compound; space group; system; functional; remark; result
LaPdZn; P31m; -; PBEsol; -; DOS near EF (about ±0.4 eV) 0.667 states/eV per atom
Cu7Al; Fm-3m; -; r²SCAN+SOC; -; DOS near EF (about ±0.4 eV) 0.280 states/eV per atom
Ti6WIr5; Cmmm; -; LDA; -; DOS near EF (about ±0.4 eV) 0.893 states/eV per atom
Sr3LaPd4; P4/mmm; neutral V_{La}, 32-atom simulation cell; vdW-DF2; -; DOS near EF (about ±0.4 eV) 0.337 states/eV per atom
BaIrNiCu; R3m; Ag_{Ir}, 1 out of 8; LDA; -; DOS near EF (about ±0.4 eV) 0.847 states/eV per atom
indium bismuthide; P4/nmm; Au_{In}, 1 out of 16; r²SCAN; doubtful: it relaxed to a cell whose proportions differ from the given one's by over 8%; DOS near EF (about ±0.4 eV) 0.370 states/eV per atom
InBiO2; R-3m; Cd substituting for In, 1 in 7; OFR2; -; DOS near EF (about ±0.4 eV) 0.140 states/eV per atom
BaSn2Ge2; I4/mmm; -; r²SCAN-L; -; DOS near EF (about ±0.4 eV) 0.381 states/eV per atom
SrY3In4; P4/mmm; neutral Y-on-Sr antisite, 32-atom cell; PBEsol; -; DOS near EF (about ±0.4 eV) 0.613 states/eV per atom
Ga6Al2N5P3; Cm; -; BEEF-vdW; -; DOS near EF (about ±0.4 eV) 0.034 states/eV per atom
YPdTl; P31m; -; HSE03; -; DOS near EF (about ±0.4 eV) 0.532 states/eV per atom
PtCuZn3Sn2; P63/mmc; neutral V_{Sn}, 42-atom simulation cell; HSE06; -; DOS near EF (about ±0.4 eV) 0.225 states/eV per atom
CrB-type manganese monoboride; -; -; SOGGA; -; "DOS near EF (about ±0.4 eV) 0.612 states/eV per atom; spin polarization near the Fermi level 23.96 %; maximum local spin moment 1.843 μB"
Ir2Co2PtAl5; P-1; Si_{Al} (next to 6 Al, 3 Co, 4 Ir and 1 Pt), 1 out of 15; HSE06; -; DOS near EF (about ±0.4 eV) 0.217 states/eV per atom
SrAu4ZnIn; I-4m2; neutral O_{i}, 28-atom simulation cell; PBEsol; -; DOS near EF (about ±0.4 eV) 0.300 states/eV per atom
Ca6AuZn5; C2/m; Al_{Zn} (next to 8 Ca), 1 out of 15; vdW-DF-cx; -; DOS near EF (about ±0.4 eV) 0.596 states/eV per atom